DFT results

RPBE ΔSCF on r2SCAN+rVV10 geometries predicts that a C atom (in C2H5Zn; bonded to 3 H and C) of the adsorbed product of the step O-H* + ZnEt2 → O-ZnEt* + C2H6 on TiN(111) with a complete O monolayer at the would-be N positions and 1/3 ML of H bound to O (adsorption density 1.08 nm⁻²) (remark: not checked against measurements; an idealized termination; the product may have lower forms; the hole is probably overscreened in this small cell) has a ΔBE (C 1s, adsorbate-free surface WF added) vs. C bonded to 3 H and C in DEZn gas of -1.34 eV.
PBEsol ΔSCF on r2SCAN+rVV10 geometries predicts that a C atom (in C2H6N; bonded to 3 H and N; one of 2 alike) of reacted Sn(NMe2)4 (split into C6H18N3Sn (on Cu) and C2H6N (on Cu)) on bare Cu(100) (coverage 0.99 per nm²) (remark: not checked against measurements; other products may be lower) has a C 1s BE shift vs. C bonded to 3 H and N in Sn(NMe2)4(g) (WF of adsorbate-free surface added) of -1.50 eV.
r2SCAN ΔSCF on r2SCAN+rVV10 geometries gives a C atom (in C6H18N3Zr; bonded to 3 H and N; one of 6 alike) of reacted Zr(NMe2)4 (split into C6H18FN3Zr (with F from the slab, on O and Si) and C2H6N (on Si)) on low-cristobalite SiO2(101) with surface fluorine at an areal density of 4.9 nm⁻² (adsorption density 0.61 nm⁻²) (remark: not checked against measurements; other products may be lower) a ΔE_B(C 1s) referenced to the mean of 8 C atoms bonded to 3 H and N in gas-phase TDMAZ of 1.15 eV, an initial-state part of the C 1s shift (relative to C bonded to 3 H and N in gaseous Zr(NMe2)4, a mean over 8 such atoms) of 1.74 eV and a final-state (screening) component of the C 1s core-level shift relative to C bonded to 3 H and one N neighbour in gaseous tetrakis(dimethylamido)zirconium, averaged over 8 such atoms of -0.59 eV.
HSE06 ΔSCF on r2SCAN+rVV10 geometries gives a C atom (in a molecule with no bond to the surface; bonded to H, C and N; one of 2 alike) of intact adsorbed 1,3-dimethylimidazol-2-ylidene on hydroxyl-terminated α-Al2O3(0001) at a bridging OH coverage of 15.3 nm⁻² (adsorption density 0.73 nm⁻²) (remark: not checked against measurements) a core-level C 1s binding-energy shift (relative to C bonded to H, C and N in gaseous IMe) of -0.25 eV.
HSE06 ΔSCF on r2SCAN+rVV10 geometries predicts that a C atom (in C2H5OZn; bonded to 2 H, O and C) of the adsorbed product of the step O-ZnEt* + H2O2 → O-Zn(OEt)* + H2O (earlier: ZnEt2 binds at O-H and loses Et as C2H6) on (0001) face of wurtzite-structure ZnO after hydroxylation, carrying 5.6 OH bridges per nm² (adsorption density 0.92 nm⁻²) (remark: not checked against measurements; the slab has an unscreened polarization field; the product may have lower forms) has a ΔBE(C 1s) relative to the C bonded to 3 H and C in gaseous diethylzinc of -1.01 eV.
HSE06 ΔSCF on r2SCAN+rVV10 geometries gives a C atom (bonded to 3 H and N; one of 4 alike) of intact adsorbed SiMe2(NMe2)2 on pristine bixbyite-type In2O3(111) (adsorption density 0.56 nm⁻²) (remark: not checked against measurements) a C 1s core-level binding energy minus that of C bonded to 3 H and one N in SiMe2(NMe2)2(g) of 0.53 eV.
r2SCAN ΔSCF on HSE06 geometries gives a C atom (bonded to 1 C at 1.37 Å and 2 Si at 1.78 Å; bonded to the added C; 5.9 Å into the 4H-SiC from the interface at the Si face (0001) of 4H-SiC) at interstitial C (charge 0; spin moment 2 μB; 6.8 Å into the 4H-SiC from the interface at the Si face (0001) of 4H-SiC) in a stack of 4H-SiC slab with SiO2-covered polar surfaces (remark: atoms' shifts narrowly missed their lab check; one small model of the interface; the mean of any spin-split line) a ΔE_B(C 1s) relative to the same atom in the defect-free system of -0.35 eV.
RPBE ΔSCF on r2SCAN+rVV10 geometries gives a C atom (in C2H5O; bonded to 2 H, O and C) of reacted EtOH (split into C2H5O (on Ti) and H (on Ti)) on bare Ti(0001) (coverage 0.84 per nm²) (remark: not checked against measurements; other products may be lower) a core-level C 1s binding-energy shift (relative to C bonded to 2 H, O and C in gaseous EtOH, after adding the adsorbate-free surface's work function) of -1.36 eV.
r2SCAN ΔSCF on r2SCAN+rVV10 geometries gives a C atom (in C6H7; bonded to 3 H and C) of reacted Pt(MeCp)Me3 (split into C2H6Pt (on Ni and Si), C6H7 (on Ni and Si) and CH3 (on Si)) on bare NiSi(010), in the setting Pnma, whose b is the shortest axis (coverage 0.89 per nm²) (remark: not checked against measurements; the thin slab distorts; the surface is metastable, as it has a lower form; other products may be lower) a core-level C 1s binding-energy shift (relative to C bonded to 3 H and C in gaseous Pt(MeCp)Me3, after adding the adsorbate-free surface's work function) of -1.14 eV, an initial-state part of the C 1s shift (relative to C bonded to 3 H and C in gaseous Pt(MeCp)Me3, after adding the adsorbate-free surface's work function) of 0.74 eV and a final-state (screening) part of the C 1s shift (relative to C bonded to 3 H and C in gaseous Pt(MeCp)Me3, after adding the adsorbate-free surface's work function) of -1.88 eV.
PBEsol ΔSCF on r2SCAN+rVV10 geometries gives a C atom (in C5H5Mg; bonded to H, 2 C and Mg; one of 5 alike) of reacted MgCp2 (split into C5H5Mg (on Pd) and C5H5 (on Pd)) on bare Pd(111) (coverage 0.95 per nm²) (remark: not checked against measurements; other products may be lower; a charge-transfer final state, so the main line may lie higher) a core-level C 1s binding-energy shift (relative to C bonded to H, 2 C and Mg in gaseous MgCp2, after adding the adsorbate-free surface's work function) of -0.62 eV.
HSE06 ΔSCF on r2SCAN+rVV10 geometries predicts that a C atom (bonded to H, N and 2 C; C-N 1.48 Å, C-C 1.53 to 1.54 Å) of intact adsorbed SiH3(NiPr2) on hydroxylated monoclinic ZrO2(-111), with 4.5 bridging OH per nm² (coverage 0.75 per nm²) (remark: not checked against measurements; a bond of the surface opens) has a core-level C 1s binding-energy shift (relative to C bonded to H, N and 2 C in gaseous SiH3(NiPr2)) of -1.41 eV.
HSE06 ΔSCF on r2SCAN+rVV10 geometries predicts that a C atom (bonded to H and 2 C) of intact adsorbed 2,2,6,6-tetramethyl-3,5-heptanedione (enol) on hydroxylated monoclinic HfO2(-111) surface (2.3 terminal OH/nm², 2.3 bridging OH/nm²) (adsorption density 0.57 nm⁻²) (remark: not checked against measurements; at best metastable, as a reacted form is lower) has a core-level C 1s binding-energy shift (relative to C bonded to H and 2 C in gaseous Hthd) of 0.24 eV.
r2SCAN ΔSCF on r2SCAN+rVV10 geometries gives a C atom (bonded to 3 H and C) of intact adsorbed EtOH on p(2×2) asymmetric-dimer phase of clean Si0.5Ge0.5(100) (adsorption density 0.82 nm⁻²) (remark: not checked against measurements; one random arrangement of the alloy) a C 1s BE shift relative to the free EtOH molecule (C bonded to 3 H and C) of 0.03 eV, an initial-state part of the C 1s shift (relative to C bonded to 3 H and C in gaseous EtOH) of 1.68 eV and a final-state (screening) part of the C 1s shift (relative to C bonded to 3 H and C in gaseous EtOH) of -1.65 eV.
HSE06 ΔSCF on r2SCAN+rVV10 geometries gives a C atom (in C4H12NSi; bonded to 3 H and C; one of 2 alike) of the adsorbed product of the step Ge-H* + SiH2(NEt2)2 → Ge-SiH2(NEt2)* + HNEt2 on germanium (100) surface in the 2×1 reconstruction with one hydrogen atom bonded to each dimer atom (adsorption density 0.78 nm⁻²) (remark: not checked against measurements; the product may have lower forms) a core-level C 1s binding-energy shift relative to C bonded to 3 H and C in gaseous SiH2(NEt2)2 of -0.73 eV.
RPBE ΔSCF on r2SCAN+rVV10 geometries gives a C atom (in C12H10Co2O6; bonded to 3 C and Co) of reacted dicobalt hexacarbonyl tert-butylacetylene (rearranged) on Mo(110), with half a layer of O in threefold hollows (2×1) (coverage 0.55 per nm²) (remark: not checked against measurements; other products may be lower) a core-level C 1s binding-energy shift (relative to C bonded to 2 C and 2 Co in gaseous CCTBA, after adding the adsorbate-free surface's work function) of -0.83 eV.
HSE06 ΔSCF on r2SCAN+rVV10 geometries predicts that a C atom (bonded to 3 H and Ga; one of 3 alike) of intact adsorbed GaMe3 on OH/NH-terminated β-Si3N4(0001) with 6.0 OH nm⁻² and 6.0 NH nm⁻² (adsorption density 0.67 nm⁻²) (remark: not checked against measurements; the surface is metastable, as it has a lower form) has a shift in carbon 1s binding energy from that of carbon bonded to 3 H and Ga in trimethylgallium vapour of -0.78 eV.